- SrPd2AsP3 (#44), +0.8% biaxial strain in the (010) plane: r2SCAN+SOC mean density of states in a window of roughly ±0.2 eV centred on E_F 0.183 states/eV per atom, elastic strain energy 1.458 meV atom⁻¹, ⟨σ_∥⟩ (tension positive) 1.377 GPa
- VTiTaGe3 (#44), at 10 GPa: optB88-vdW average volume per atom 16.2 Å3/atom
- K4Au4SnPb (#5): GGA-PBEsol mean density of states in a window of roughly ±0.2 eV centred on E_F 0.289 states/eV per atom
- Cr3Co (Pm-3n), on the lattice of Cr3Pd: r²SCAN net spin moment 0.71 μB/atom
- S2As2O9 (#14): HSE06+D3(BJ) computed min. direct gap 6.090 eV, hole conductivity effective mass (directional harmonic mean) 2.235 mₑ
- Cs2PdS2 (#71), on the lattice of Cs2PdSe2: HLE17 computed E_gap 1.32 eV
- ZnS2C2Te6F6 (R-3): HSE06+D3(BJ) computed E_gap 0.28 eV
- Be2C3 (#58): MACE-MPA-0 (machine-learned potential) (remark: doubtful: it relaxed to a cell whose proportions differ from the given one's by over 8%) formation energy 0.36 eV/atom
- murdochite-type Mg6MnO8, +0.5% uniaxial strain along [001]: vdW-DF-C09 net spin moment 0.20 μB/atom
- YMnTiSn2 (I-4m2): LDA net spin moment 0.29 μB/atom
- AuAlTi2O6 (#123): HSE average volume per atom 10.9 Å3/atom
- MoWB4 (R-3m), R-3m order with 0% unlike pairs: GAM average volume per atom 8.8 Å3/atom
- KScSiSe2S2 (#4): HSE formation energy -1.36 eV/atom
- InGaAlP3 (P3m1): GFN1-xTB (tight binding) Hill shear modulus 32.76 GPa, isotropic Young's modulus in the Voigt–Reuss–Hill (VRH) scheme 85.21 GPa, single-crystal elastic constant C11 118.3 GPa, single-crystal elastic constant C12 49.89 GPa, single-crystal elastic constant C13 42.17 GPa, single-crystal elastic constant C33 136.8 GPa
- LuCuCoP2 (#119): PBEsol+DMFT largest screened d-shell local moment in the paramagnetic phase 0.109 μ_B, largest unscreened (instantaneous) d-shell local moment 1.321 μ_B, QP mass enhancement 1.182
- ordered SnS1.5Se0.5 (#12), -1% biaxial strain in the (001) plane: r2SCAN+D3(BJ) average volume per atom 23.9 Å3/atom